formula; space group; method; computed VBM–CBM gap [eV]
Zr4S5Te3; P3m1; optB88-vdW; 0.0